Ti3Rh2Cu2Al in Pmm2, +1.6% biaxial strain in the (001) plane
functional: PBEsol
V/N: 14.4 Å^3/atom

MoRu6 in C2/m, -2.4% biaxial strain in the (001) plane
functional: GFN1-xTB (tight binding)
V/N: 14.4 Å^3/atom

Ba8Cu3Pd3Zn2 in P1
functional: SevenNet-l3i5 (machine-learned potential)
V/N: 33.0 Å^3/atom

SnWS3Se in R3m
functional: r2SCAN+D3(BJ)
V/N: 20.9 Å^3/atom

Hg2Cd4S3Se3 in P3m1, +1.6% equibiaxial strain in (0001)
functional: Stillinger-Weber (force field)
V/N: 26.9 Å^3/atom

Cd4Hg2S5Se in P3m1
functional: Stillinger-Weber (force field)
V/N: 25.4 Å^3/atom

Kr in Im-3m, at 3 GPa
functional: PET-MAD-S 1.6+D3(BJ) (machine-learned potential)
V/N: 33.7 Å^3/atom

BAl3P2As2 in Cmm2
functional: PBEsol
V/N: 19.2 Å^3/atom

SrMnAs in P4/nmm, at 4.5 GPa
functional: PET-OMat-S (machine-learned potential)
V/N: 20.8 Å^3/atom

Li4FeN2 in Immm
functional: PET-OMat-S (machine-learned potential)
V/N: 12.2 Å^3/atom

MoCo3SiGe3 in P1
functional: PET-OMat-S (machine-learned potential)
V/N: 13.2 Å^3/atom

W2CoPtNi2 in P4mm
functional: LDA
V/N: 12.6 Å^3/atom